Computed values

At the TM level, the scandium zirconium phosphide ScZrP₂ in R-3m, no. 166 shows an enthalpy of formation of -1.51 eV per atom.
At the PET-MAD-S 1.6 (machine-learned potential) level, Na2AsF5 in I4mm shows an enthalpy of formation of -2.53 eV per atom.
At the GW (G₀W₀@r2SCAN) level, Cs₂BiOF₅ in I4mm, no. 107 shows a calculated lowest direct bandgap of 5.199 eV.
According to evGW0@PBEsol, the scandium indium nitride Sc₂InN₃ in I4/mmm, no. 139 (+2.25% equibiaxial strain in (001), other strain components zero) has a calculated lowest direct bandgap of 1.814 eV.
According to HSE06+D3(BJ), GeS₂ in P4₂/nmc, no. 137 ([100], [001] shear strain component = +1.2%) has a calculated lowest direct bandgap of 2.550 eV.
According to DFT (PBEsol), the cesium sodium selenide CsNaSe in P-6m2, no. 187 has a hole effective mass (harmonic mean over directions) of 0.643 m0, a modulus of rigidity (Hill average) of 9.14 GPa, a VRH Young's modulus of 23.47 GPa, an elastic constant C11 of 39.23 GPa and an elastic constant C12 of 20.20 GPa.
According to rev-vdW-DF2, AlSBr in C2/m, no. 12 (in the unit cell of AlSCl) has a calculated lowest direct bandgap of 3.152 eV.
According to rVV10, the tantalum tungsten tin selenide Ta₂WSnSe₈ in P3m1, no. 156 has a cell volume per atom of 23.5 Å^3/atom.